amorphous Si3N4, surface groups: 4.3 NH2/nm² + 4.3 NH/nm², HfCl4 adsorbed on a full inhibitor layer of CF3COOH (bound by CF3COOH + NH2* → C2O2F3* + NH3; 3.4 per nm²), cell footprint 1.16 nm² / transition-state theory on HSE06-D3(BJ)//r2SCAN+rVV10 (remark: not checked against measurements; one patch of a glass that a learned potential made; the slab has a lower form; with estimated vibrations) / Ea(molecular desorption, 250 °C) in the Arrhenius rate law 1.03 eV / log10 of the rate coefficient for molecular desorption in s⁻¹ at 150 °C 6.5 / log10 of the rate coefficient for molecular desorption in s⁻¹ at 250 °C 8.9 / log10 of the rate coefficient for molecular desorption in s⁻¹ at 350 °C 10.5
pristine W(110), (cyclopentadienyl)tris(dimethylamido)zirconium adsorbed on a full inhibitor layer of aniline (bound by aniline → C6H6N* + ½ H2; 2.0 per nm²), cell footprint 1.48 nm² / transition-state theory on r2SCAN+rVV10 (remark: not checked against measurements; its electronic state is in doubt; with estimated vibrations) / Ea(molecular desorption, 250 °C) in the Arrhenius rate law 1.00 eV / log10 of the attempt frequency for molecular desorption in s⁻¹ at 250 °C 19.0 / log10 of the rate coefficient for molecular desorption in s⁻¹ at 150 °C 7.0 / log10 of the rate coefficient for molecular desorption in s⁻¹ at 250 °C 9.3 / log10 of the rate coefficient for molecular desorption in s⁻¹ at 350 °C 10.9